DFT-LDA predicts that the (110) facet of B11 TiAg (4.1 Å film) has a work function φ of 4.20 eV.
r²SCAN+D3(BJ) predicts that a sheet of Pt2SSe3 [Cm] (1 layer) (remark: doubtful) has a conduction band minimum below the vacuum level of 4.59 eV.
DFT (PBEsol) predicts that the (10-10) facet of wurtzite cadmium telluride (11.9 Å film) has an average nearest-neighbor distance of 2.772 Å, a geometric slab thickness excluding atomic radii of 9.822 Å and a shortest interatomic distance d_min of 2.707 Å.
r2SCAN meta-GGA gives the (110) surface of CoTi [Pm-3m] (12.5 Å film) (remark: doubtful) an average DOS within approximately ±0.2 eV of the Fermi level of 0.920 states/eV per atom.
DFT (PBEsol) gives the (100) surface of KCuMnS2 [I-4m2] (3.9 Å film) a conduction band minimum below the vacuum level of 3.05 eV.
DFT (PBEsol) gives the (101) facet of ThCr2Si2-type BaZn2As2 (7.8 Å film) an average nearest-neighbor distance of 2.635 Å, a geometric slab thickness excluding atomic radii of 6.753 Å and a shortest interatomic distance d_min of 2.408 Å.
PBE+D3(BJ) predicts that an atomically thin sheet of Sb2Se3 (antimony selenide) [#62] (4 layers) has a cleavage energy E_cl of 0.55 J/m2.
PBEsol+D3+SOC gives the (100) facet of Ga2PAs [#12] (13.1 Å film) a conduction band minimum below the vacuum level of 4.49 eV.
DFT-LDA gives the (100) facet of tetragonal rutile vanadium dioxide (9.2 Å film) a work function φ of 6.22 eV. Experiment gives VO2 (P21/c) a work function of 4.81 eV.
DFT (PBEsol) predicts that a chlorine-on-oxygen substitution (ClO) in a sheet of YOI (yttrium oxyiodide) (1 in 8) has a largest atomic spin magnetic moment of 0.099 Bohr magnetons.
r2SCAN meta-GGA gives BaSrTiNbO6 [#216] (remark: doubtful: it includes the strain energy of another functional's geometry) an E_form of -3.31 eV atom⁻¹.
DFT (PBEsol) gives the (010) facet of Nb2AsP [#44] (3.4 Å film) an average nearest-neighbor distance of 2.430 Å, a geometric slab thickness excluding atomic radii of 4.782 Å and a shortest interatomic distance d_min of 2.394 Å.
DFT (PBEsol) predicts that an atomically thin sheet of ZrSeTe [#156] (1 layer) has an average DOS within approximately ±0.2 eV of the Fermi level of 0.272 states/eV per atom.
DFT (PBE) gives a neutral vacant silicon site (VSi) (site 3 of 3) in Si5P6O25 [#148] (36-atom cell, from the pure elements) a formation energy E_f of 14.58 eV.
DFT-LDA predicts that the (110) surface of IrCuAl2 [P4/mmm] (12.6 Å film) has a work function φ of 4.99 eV.
DFT (PBE) gives AlB5P5N [#157] a volumetric mass density of 2.920 g cm⁻³, an average nearest-neighbor distance of 1.840 Å, a unit-cell parameter a of 5.542 Å, a cell parameter along the c axis of 5.343 Å, an average nearest-neighbor distance for aluminum atoms of 1.902 Å and an average nearest-neighbor distance for boron atoms of 1.757 Å.
DFT-LDA gives the (11-20) facet of AlGa2As3 [#156] (8.0 Å film) an E_vac − E_VBM of 5.16 eV.
r2SCAN meta-GGA predicts that an aluminum-on-tin substitution (AlSn) in SnGeO4 [#113] (1 in 4) has a unit-cell parameter a of 4.550 Å, a cell parameter along the c axis of 6.006 Å, a mean dopant-site bond length (CN = 6) of 1.932 Å and a relative variation of the volume per atom of -3.192 %.
DFT (PBEsol) gives a neutral vacant nitrogen site (VN) (next to 4 Hf and 2 Zr) in Hf4ZrN5 [#87] (30-atom cell) an average DOS within approximately ±0.4 eV of the Fermi level of 0.321 states/eV per atom.
rVV10 predicts that Al4B24CN27 [#1] has a unit-cell parameter a of 8.499 Å, a unit-cell parameter b of 8.564 Å and a cell parameter along the c axis of 8.576 Å.
DFT (PBE) predicts that MgCd2S2Se [#156] has a volume per atom of 26.3 Å³ per atom.
PET-OMAD-S (machine-learned potential) predicts that the (11-20) facet of MoRuN2 [#194] (4.3 Å film) has an E_surf of 2.19 J/m2.
DFT-LDA predicts that the (0001) facet of 4H-silver (4.8 Å film) (remark: doubtful: it includes the strain energy of another functional's geometry) has an E_surf of 1.14 J/m2. In experiments on Ag (Fm-3m), the mean surface energy is 1.1 J/m² (at the melting point).
PET-MAD-S 1.6 (machine-learned potential) predicts that CdHgSe2 [Pmn21] has a volume per atom of 29.3 Å³ per atom.